First-principles data

According to HSE06, O vacancy with added N near the amorphous Al2O3/amorphous InGa3Zn2O8 interface (4.9 Å into the amorphous InGa3Zn2O8 from interface 1) (remark: one site in one model; the defect moves or rebonds away from this site; a nearby site is lower; a lower state of another sort isn't counted; includes a wider rearrangement of the stack; its depth differs with its charge; this method missed its lab check) has an ε(+5/+3) − E_VBM, a-InGa3Zn2O8 of 1.09 eV.